Computed values

GaLa$_{3}$Br$_{3}$ [Pm$\bar{3}$m, #221] by r2SCAN+rVV10 -> shear modulus of elasticity 26.4 GPa, E-modulus 67.0 GPa, Poisson's ratio 0.27, mass density 5.29 g/cm^3, inverse volume compressibility 48.6 GPa, elastic anisotropy (universal index) 2.6
SnNb$_{3}$C$_{2}$ [P6$_{3}$/mmc, #194] by r2SCAN -> shear modulus of elasticity 99.6 GPa, E-modulus 256 GPa, Poisson's ratio 0.29, mass density 8.19 g/cm^3, inverse volume compressibility 198 GPa, elastic anisotropy (universal index) 0.06
FeCaSi$_{2}$ [P2$_{1}$/m, #11] by r2SCAN -> shear modulus of elasticity 64.6 GPa, E-modulus 155 GPa, Poisson's ratio 0.20, mass density 3.68 g/cm^3, inverse volume compressibility 86.3 GPa, elastic anisotropy (universal index) 0.56
Nb2Cr3Ga [R-3m] by r2SCAN -> shear modulus of elasticity 96.2 GPa, E-modulus 252 GPa, Poisson's ratio 0.31, mass density 8.13 g/cm^3, inverse volume compressibility 221 GPa, elastic anisotropy (universal index) 0.25
Mn2Pd4SnSb [R-3m] by r2SCAN -> shear modulus of elasticity 26.5 GPa, E-modulus 74.5 GPa, Poisson's ratio 0.41, mass density 9.77 g/cm^3, inverse volume compressibility 132 GPa, elastic anisotropy (universal index) 10
GaCo$_{5}$Sc$_{12}$ [Immm, #71] by r2SCAN -> shear modulus of elasticity 39.5 GPa, E-modulus 101 GPa, Poisson's ratio 0.28, mass density 4.38 g/cm^3, inverse volume compressibility 74.8 GPa, elastic anisotropy (universal index) 0.03
SrBi2Nb2O9 [Cmc21] by r2SCAN -> shear modulus of elasticity 54.6 GPa, E-modulus 131 GPa, Poisson's ratio 0.20, mass density 7.13 g/cm^3, inverse volume compressibility 71.0 GPa, elastic anisotropy (universal index) 0.29 [measured: density 7.275 g/cm³ (from XRD lattice parameters)]
WPr$_{3}$O$_{6}$Cl$_{3}$ [P6$_{3}$/m, #176] by r2SCAN -> shear modulus of elasticity 57.2 GPa, E-modulus 145 GPa, Poisson's ratio 0.27, mass density 6.55 g/cm^3, inverse volume compressibility 105 GPa, elastic anisotropy (universal index) 0.14